Compound  Space group  Theory  Computed min. direct gap [eV]  Computed band gap including spin-orbit coupling [eV]  Computed minimum direct band gap with spin-orbit coupling [eV]
WMo₂Te₆  P3m1, No. 156  HSE  1.31  0.87  0.93